Computed values

At the transition-state theory on rev-vdW-DF2//r2SCAN+rVV10 (no better than guessing on published processes) level, the initial uptake of RuO4 after the inhibitor trimethoxy(propyl)silane (100 Pa; a layer with a one-molecule gap in each cell wherever it stays) on bare Ru(0001) versus methylated amorphous SiO2 (SiOCH model) with 2.8 Si-CH3 per nm² and 1.4 OH per nm² (10 Pa precursor partial pressure) (remark: this method missed its lab check on sticking probabilities; first steps on ideal surfaces, not a film's selectivity; one patch of a glass that a learned potential made; the slab may have a lower form; this approach missed its lab check on selectivity; uptake on Ru(0001) may be too high; uptake on SiOCH may be too low) shows a log10 uptake rate on Ru(0001) minus log10 uptake rate on SiOCH at 150 °C of 13.8, a log10 uptake rate on Ru(0001) minus log10 uptake rate on SiOCH at 250 °C of 11.9 and a log10 uptake rate on Ru(0001) minus log10 uptake rate on SiOCH at 350 °C of 10.6.